Calculated properties

The etch reaction AlF3(s) + 2 Hdmae(g) → AlF(dmae)2(g) + 2 HF(g) (dmae = 2-dimethylaminoethoxide) of bulk AlF3 (space group R-3c) was studied in RPBE//r2SCAN+rVV10 (remark: only r2SCAN+rVV10 has a lab check's verdict), where its overall reaction energy per atom removed equals 1.66 eV.